We ran r²SCAN on B on C's site at the perfect 60° dislocation in C (Fd-3m) (Burgers vector 1/2⟨110⟩, line along ⟨110⟩, glide plane (111), core structure: glide set, with a 5/7 ring and its core atoms paired along the line, one defect per 10.1 Å of line) and found that its distance from B to its nearest atom (in the bulk, charge -1) is 1.58 Å and its Löwdin charge of B (in the bulk, charge -1) is -0.03 e.